First-principles data

Formula & Symmetry & Case & Functional & Remark & Conduction-band effective mass [mₑ] \\
\hline
Al2LuScO6 & P-6m2 & - & PBEsol & - & 0.31 \\
Pb3ZrTi2O9 & Pmm2 & +1% biaxial strain in the (010) plane & r²SCAN & doubtful & 1.24 \\
AlGaCu₂S₄ & I4̄, no. 82 & +1.5% biaxial strain in the (001) plane & PBE & - & 0.17 \\
Ga5P2As3 & R3m & -3% biaxial strain in the (0001) plane & PBEsol & - & 0.17 \\
Al₃As₂Sb & Cm, no. 8 & - & PBEsol & doubtful & 0.33 \\
TiZrHfPb₃O₉ & P3m1, no. 156 & +1% biaxial strain in the (0001) plane & revPBE & - & 0.48 \\
cotunnite (PbCl₂) & - & +4.5% biaxial strain in the (001) plane & GLLB-SC & doubtful & 1.02 \\
ZrRb₄Se₄ & P4̄3m, no. 215 & - & PBEsol & - & 0.43 \\